[r2SCAN] ScMnCo₄ [F-43m, cubic]: largest atomic moment = 3.84 μB, magnetisation = 1.48 T, size of the spin polarisation at Fermi level = 77 %, lead of parallel spins over the best other order = 120.7 meV per magnetic atom
[r2SCAN] LiCo₂Se₂ [P4mm, tetragonal]: largest atomic moment = 2.15 μB, magnetisation = 0.00 T, size of the spin polarisation at Fermi level = 0.0 %, lead of parallel spins over the best other order = -5.7 meV per magnetic atom
[r2SCAN] FeGa₂Se₄ [P-42m, tetragonal]: largest atomic moment = 3.31 μB, magnetisation = 0.00 T, lead of parallel spins over the best other order = -24 meV per magnetic atom
[r2SCAN] Cs₂FeF₆ [I4/mmm, tetragonal]: largest atomic moment = 3.11 μB, magnetisation = 0.26 T, lead of parallel spins over the best other order = 0.0 meV per magnetic atom